1. Ga2PSb (R3m), -1% biaxial strain in the (0001) plane: DFT (LDA) average volume per atom 23.3 Å³/atom